Fe (Im3̄m, no. 229), FM by PBEsol on rescaled RPBE geometries => total magnetic moment per atom 2.08 Bohr magnetons per atom [lab value: saturation moment per atom 2.2 μB (bcc)]
Co (Fm-3m), ferromagnetic by r²SCAN on rescaled RPBE geometries (remark: this functional tends to overestimate metals' moments) => total magnetic moment per atom 1.88 Bohr magnetons per atom [lab value: saturation moment per atom 1.7 μB (fcc, bulk phase value)]